Calculated properties

According to HSE06, inverse spinel SnMg2O4 in Imma, no. 74 has a formation energy of -2.33 eV/atom.
At the r2SCAN level, hexagonal Tc6C2N in P-62m, no. 189 shows a formation energy of -0.14 eV/atom.
According to r2SCAN, NdOsSi3 in I4mm has a formation energy of -0.65 eV/atom.
At the HSE06 level, monoclinic AlGaGd2O6 in P21/c, no. 14 shows a formation energy of -3.08 eV/atom.
According to r2SCAN, hexagonal SrSiC3 in P6/mmm, no. 191 has a formation energy of -0.20 eV/atom.
At the r2SCAN level, VRe4C3 in P-6m2 shows a formation energy of -0.15 eV/atom.
According to r²SCAN+rVV10, rhombohedral Ru8Bi2BaO24 in R-3, no. 148 has a formation energy of -1.27 eV/atom.
At the r²SCAN+U level, triclinic Fe5Na4Ge4Si3O24 in P1, no. 1 shows a formation energy of -2.13 eV/atom.